Computed values

- iPrOH adsorbed on fluorinated β-Ga2O3(010), with 2.9 terminal F and 8.7 bridging F per nm², 0.73 intact molecules per nm²: r²SCAN+rVV10 (remark: the surface is metastable, as it has a lower form; a bond of the surface opens) sum of the net atomic Bader charges over the adsorbate 0.15 e, vacuum level shift upon adsorption -0.79 eV
- amorphous InGaZnO4 of low density (4.75 g/cm³), Zn atom (neighbours O at 1.96, 2.01, 2.02 and 2.03 Å; nearest metal Zn at 2.80 Å; 5.07 Å from the defect) at an O vacancy holding one H (charge 0; as H on metal; the missing O was bonded to 1 In, 1 Ga and 1 Zn; nearest metals In at 1.8 Å, Zn at 2.0 Å, Ga at 2.3 Å, In at 3.7 Å and Zn at 4.1 Å): HSE06 on r²SCAN geometries (remark: a learned potential made the glass; this form is never the stable one in HSE06) s-projected atomic spin population (PAW sphere) 0.002 electrons, spin-up minus spin-down p occupancy of the atom's PAW sphere 0.002 electrons, d component of the site-projected spin magnetisation (PAW sphere) 0.002 electrons
- product complex of the gas-phase silylation Ru(EtCp)(dmpd) + SiH4 → Ru(SiH3)(dmpd) + EtCpH, singlet; EtCpH: 1-ethylcyclopentadiene, dmpd: 2,4-dimethylpentadienyl: r²SCAN-D4//ωB97X-D3(BJ) (remark: not checked against measurements) enthalpy minus the summed enthalpies of the isolated reactants, all at 298 K 0.2 kJ mol⁻¹
- alpha-cristobalite SiO2 (101) surface, single silanol coverage 4.9 /nm², reaction O-HfCl3* + NH3 → O-HfCl2(NH2)* + HCl (co-reactant's ligand exchange; following O-H* + HfCl4 → O-HfCl3* + HCl; the grafted Hf is bonded to one O and one OH of the surface), surface cell area 1.63 nm²: transition-state theory on ωB97M-V//r²SCAN+rVV10 (remark: r2SCAN+rVV10 missed its lab check on barriers; the products lie above the transition state; the saddle may be that of another motion) log rate (base 10, s⁻¹ per free site) with the gas at 1 Torr as the initial state, at 300 °C -1.9, log rate (base 10, s⁻¹ per free site) with the gas at 1 Torr as the initial state, at 400 °C -1.0, lg(k/s⁻¹), adsorbed state → TS, at 100 °C -9.4, lg(k/s⁻¹), adsorbed state → TS, at 200 °C -4.3, lg(k/s⁻¹), adsorbed state → TS, at 300 °C -1.0, lg(k/s⁻¹), adsorbed state → TS, at 400 °C 1.3
- cubic boron arsenide, substitutional W impurity at the B site (W_B): r²SCAN (remark: the spin is unsure) number of unpaired electrons per defect of charge +1 0.0, number of unpaired electrons per defect of charge 0 1, number of unpaired electrons per defect of charge -1 0.0, number of unpaired electrons per defect of charge -2 1, local magnetic moment on the W atom in charge state 0, within its PAW sphere 0.32 μB, local magnetic moment on the W atom in charge state -2, within its PAW sphere 0.29 μB
- the Si-terminated fluorite CoSi2(111) / B20 CoSi(001) junction, listed from the bottom up, matched at 5:3 surface cells, strained by up to 2.5%, each crystal's close-packed rows turned from the last one's by 7°: PBEsol + Landauer transport (remark: the same calculation in r2SCAN missed its lab check on sharp joins of pure metals; an idealized interface; sensitive to the cell, as the crystal has few channels; its magnetic state is unsure) AR_↑ 46.5 fΩ m², AR_↓ 46.4 fΩ m²
- the gas-phase dissociative ionization e⁻ + V(O)H2 → VH2⁺ (rearranged) + O + 2 e⁻: B2GP-PLYP-D3(BJ)//ωB97X-D3(BJ) (remark: not checked against measurements; an electronic state is unsure) Eth (thermochemical, 0 K) 13.25 eV
- cobalt aluminide (CoAl) (space group Pm-3m), suspended (110)-oriented film, 1 nm in thickness,, 5 ML thick: r²SCAN on rescaled PBEsol geometries (remark: not checked against measurements) energy ΔE above the bulk crystalline phase (T = 0 K) 0.346 eV per atom, excess energy per unit nominal surface area at 0 K 2.46 J m⁻²
- amorphous In-Ga-Zn-O (In:Ga:Zn = 3:2:1), O atom (neighbours Ga at 1.87 Å (which has 3 O), Ga at 1.87 Å (4 O), Zn at 1.93 Å (4 O); 3.17 Å from the defect) at an O vacancy (charge +1; the missing O was bonded to 1 In, 1 Ga and 1 Zn; nearest metals Ga at 1.9 Å, Zn at 2.5 Å, In at 2.6 Å, In at 3.1 Å and Ga at 3.4 Å): r²SCAN (remark: not checked against measurements; a learned potential made the glass; it may ionize in a larger cell; this form is never the stable one in HSE06) ¹⁷O isotropic hyperfine coupling constant -56.6 MHz, smallest-magnitude principal value of the ¹⁷O hyperfine tensor -47.7 MHz, ¹⁷O hyperfine principal value (intermediate in magnitude) -48.0 MHz, largest-magnitude principal component of the oxygen-17 hyperfine interaction -73.9 MHz
- silicon carbide (SiC) (space group F-43m), Al_Si at the C-core Lomer edge dislocation, Burgers vector 1/2⟨110⟩, line along ⟨110⟩, glide plane (001), core structure: 5/7 ring, one defect per 12.3 Å of line: HSE06 on r²SCAN geometries (remark: the same calculation in r2SCAN missed its lab check in Si; the crystal between the cell's cores is strongly sheared) segregation energy to the dislocation with EF at VBM + 0.34 eV, sign chosen so that positive means attraction 1.22 eV, segregation energy to the dislocation with EF at VBM + 2.18 eV, sign chosen so that positive means attraction 1.22 eV
- [SbCl2(OH)3]²⁻ in aqueous solution, roughly square pyramidal, singlet: B3LYP-D4/C-PCM with no outer waters length of the shortest Sb–Cl bond 3.061 Å, Sb–Cl bond length (max) 3.193 Å, length of the shortest Sb–OH bond 2.043 Å, longest Sb–O(hydroxo) distance 2.055 Å
- gas-phase reaction Nb(NtBu)(NEt2)3 → Nb(NtBu)(NHEt)(NEt2)2 + C2H4: transition-state theory on PBE0-D3(BJ) (remark: not checked against measurements) log10 of the high-pressure-limit unimolecular rate constant k∞ in s⁻¹ at 200 °C -16.3, log10 of the high-pressure-limit unimolecular rate constant k∞ in s⁻¹ at 300 °C -11.1, log10 of the high-pressure-limit unimolecular rate constant k∞ in s⁻¹ at 400 °C -7.4
- gas-phase electron-impact dissociative ionization GaH + e⁻ → H⁺ + Ga + 2e⁻: CCSD(T)//ωB97X-D3(BJ) (remark: not checked against measurements) Eth (thermochemical, 0 K) 16.40 eV
- a-TiO2 with a surface OH coverage of 4.1 per nm², reaction C4H12NOSi* + H2 → C4H13NOSi + H* at a full inhibitor layer of bis(dimethylamino)dimethylsilane (bound by SiMe2(NMe2)2 + H* → SiC4H12N* + C2H7N; 2.0 per nm²), 1.46 nm² surface unit cell: r²SCAN+rVV10 (remark: one patch of a glass that a learned potential made) Bader partial charge on the reacting Ti atom in the transition-state structure 2.26 e, Bader partial charge on the reacting O atom in the transition-state structure -1.44 e, Bader partial charge on the reacting N atom in the transition-state structure -1.49 e
- adatom of O on free-standing monolayer ZrNCl (β): dielectric-dependent range-separated hybrid r²SCAN thermodynamically stable charge state with the Fermi level at mid-gap 0.00 e, most positive stable charge state 0.00 e, minimum stable charge state -2 e
- dissociation of adsorbed WO into adsorbed W and O on Si-terminated tetragonal WSi2(112): RPBE//rev-vdW-DF2 (remark: the saddle has no imaginary mode on a rigid slab; a much lower path may exist) reaction barrier measured from the adsorbed reactant 2.04 eV
- bare AlN(10-10), surface N atom (bonded to 3 Al, and to In of the adsorbate; level with the adsorbate-free surface's top heavy atom; one of 2 alike) beside reacted InMe3 (split into CH3In (on N) and 2 × CH3 (on Al)), coverage 1.08 per nm²: r²SCAN+rVV10 (remark: other products may be lower) smallest bond length d(N–Al) 1.85 Å, longest N-Al bond distance 1.91 Å, N–In bond length to the adsorbate 2.20 Å
- a-Al2O3 with a surface OH coverage of 7.2 per nm², Mo(CO)6 adsorbed on a full inhibitor layer of butyl(dimethylamino)dimethylsilane (bound by SiMe2(nBu)(NMe2) + H* → SiC6H15* + C2H7N; 2.7 per nm²), 1.11 nm² surface unit cell: HSE06-D3(BJ)//r²SCAN+rVV10 (remark: not checked against measurements; one patch of a glass that a learned potential made; the slab has a lower form) molecular adsorption energy, E(surface + molecule) − E(surface) − E(molecule) -0.50 eV
- amorphous gallium zinc oxide with an atomic Ga:Zn ratio of 5:1, O atom (bonded to 3 Ga; 2.72 Å from the defect) at an O vacancy (charge 0; the missing O was bonded to 3 Ga; nearest metals Ga at 1.4 Å, Ga at 1.5 Å, Ga at 2.1 Å, Ga at 3.2 Å and Ga at 3.3 Å): HSE06 on r²SCAN geometries (remark: such values missed their lab check; a learned potential made the glass) ¹⁷O C_Q 6.69 MHz
- the reaction Al(CH3)2F* → Al(CH3)2* + F* on Mo(321): r²SCAN+rVV10//rev-vdW-DF2 (remark: this method puts whole depositions too far uphill) reaction energy with each species adsorbed separately -0.28 eV
- gaseous diisopropylamine (HNiPr2), C atom (bonded to H, N and 2 C; one of 2 alike), isolated molecule: PBEsol ΔSCF on r²SCAN+rVV10 geometries EB(C 1s) (E_vac = 0, calibrated to one experimental line) 291.24 eV, C 1s binding energy shift relative to C bonded to 4 H in gas-phase CH4 0.40 eV
- gas-phase electron-impact dissociative ionization NbO(NH2) + e⁻ → O⁺ + Nb(NH2) + 2e⁻: PBE0-D3(BJ)//ωB97X-D3(BJ) (remark: not checked against measurements) Eth (thermochemical, 0 K) 20.87 eV
- chlorinated monoclinic HfO2(-111), with 9.2 Cl per nm², ligand transfer Cl* + HCOOH → HCOO* + HCl, which hands HCOO to a top Hf atom (originally bonded to 4 O and 3 Cl), 1.31 nm² cell: r²SCAN+rVV10 (remark: includes the strain of a crowded layer) r(O-Hf) at the TS, bond formed 2.06 Å, r(H-Cl) at the TS, bond formed 1.65 Å, H-O separation at the saddle point (bond broken in the reaction) 1.12 Å, Cl-Hf separation at the saddle point (bond broken in the reaction) 4.17 Å, lower bound on the imaginary frequency of the transition state 61 cm⁻¹
- substitutional Zn at a site 4.6 Å below the W(100) surface: BEEF-vdW on rescaled rev-vdW-DF2 geometries (remark: the same calculation in rev-vdW-DF2 missed its lab check on pure metals) substitutional formation energy E_form (Zn supplied by solid zinc, W removed to solid tungsten) 1.49 eV